Formula	Space group	System	Theory	Calculated lowest direct bandgap [eV]	observed
ZnPb<sub>2</sub>S<sub>3</sub>	No. 63	on the lattice of Pb2CdS3	TPSSh	1.775	-
cubic Ca2Sn	Fm-3m	-	DFT (LDA)	0.629	Ca2Sn (Pnma): band gap 0.9 eV (298 K)
Ga<sub>3</sub>InPSb<sub>2</sub>As	No. 25	-	DFT-HSE06	0.473	-
Y<sub>2</sub>CN<sub>2</sub>O<sub>2</sub>	No. 164	-1.5% biaxial strain in the (0001) plane	DFT-HSE06	5.255	-
TiZrS<sub>6</sub>	No. 6	+1.8% shear strain between [010] and [001]	DD-RSH-CAM	1.675	-
MgHfO3	Cmcm	-	mBEEF	4.331	-
BaMgB2O5	C2	-	sX-LDA	6.145	-
Zn<sub>2</sub>SrBa<sub>3</sub>As<sub>2</sub>Sb<sub>2</sub>	No. 6	-	HSE12s	0.990	-
Mg2AlNbO6	I4/m	-	DFT-HSE06	5.092	-
LaYTl2Te3S	Pm	-	RS-DDH	1.925	-
Ga<sub>2</sub>BaB<sub>2</sub>O<sub>7</sub>	No. 155	-	DD-RSH-CAM	8.494	-
Zn<sub>2</sub>Ba<sub>2</sub>AsSbF<sub>2</sub>	No. 99	-1.5% uniaxial strain along [100], other dimensions held	GAM	0.151	-